Calculated properties

1. uranous-uranic oxide (P3̄1m, #162): HSE12s largest single-site spin moment (m_max) 0.899 Bohr magnetons
2. RuPt6Ni (P4/mmm), on the lattice of RuIr6Ni: HSE12s (remark: doubtful) largest single-site spin moment (m_max) 2.600 Bohr magnetons